First-principles data

Task: estimate the r2SCAN result for an ordered alloy with Ag on 1 of 16 W sites in W in Im-3m (neutral W$_{15}$Ag supercell, space group Pm-3m, uniaxial tension along [100], transverse stresses relaxed) (remark: not checked against measurements; earlier instabilities weren't tested).
Answer: ideal tensile strength (first maximum of the true stress) 24.1 GPa, engineering tensile strain at peak stress 16.3 % and change in ideal tensile strength relative to the pure host -25.4 %